Calculated properties

Task: estimate the PBEsol result for an intermetallic MnCu<sub>2</sub>Ga(110) slab in Fm-3m, cubic (6.2 Å film).
Answer: mean distance to the nearest neighbour 2.522 Å, distance between the film's outermost nuclei 4.229 Å and shortest distance between two atoms 2.513 Å

Task: estimate the rev-vdW-DF2 result for a neutral vacancy on the Al sublattice (V<sub>Al</sub>) (8-fold site) in intermetallic RhAl<sub>3</sub> in P4<sub>2</sub>/mnm, tetragonal (32-atom cell, Rh-rich) (remark: doubtful: it includes the strain energy of another functional's geometry).
Answer: formation energy 0.9 eV